DFT results

According to DFT (r2SCAN), monoclinic Zr5Ni2Pt3In3Sb2 in #5 has a net spin moment of 0.0 Bohr magnetons per atom. According to DFT (r2SCAN), hexagonal ordered WSe1.5S0.5 in #194 has a net spin moment of 0.0 Bohr magnetons per atom. According to DFT (r2SCAN), monoclinic HgTiO3 in #12 has a net spin moment of 0.0 Bohr magnetons per atom. According to optB86b-vdW, Ge8Se7S in Cc has a net spin moment of 0.0 Bohr magnetons per atom. According to DFT (r2SCAN), Sc3SiB4 in Pmmm has a net spin moment of 0.0 Bohr magnetons per atom. At the DFT-PBEsol level, trigonal LaWCoNiSi2 in #156 shows a net spin moment of 0.0 Bohr magnetons per atom. According to hybrid DFT (HSE06), triclinic BaSn2O5 in #2 has a net spin moment of 0.0 Bohr magnetons per atom. At the DFT (r2SCAN) level, trigonal Ni4GeTe7 in #156 shows a net spin moment of 0.0 Bohr magnetons per atom.